Task: estimate the r²SCAN result for B on Ga's site next to Sc on Ga's site in wurtzite GaN [P63mc] (charge +1, Cs symmetry, local vibrational mode: the 2nd highest of 8).
Answer: share of the mode's kinetic energy (on the defect's B) 0.67, share of the mode's kinetic energy (on an N 1.53 Å from the defect's B, the higher in share of 2 such) 0.13, share of the mode's kinetic energy (on an N 1.53 Å from the defect's B, the lower in share of 2 such) 0.13, share of the mode's kinetic energy (on an N 1.49 Å from the defect's B) 0.02 and angle of the motion from the c axis (for the defect's B) 90 degrees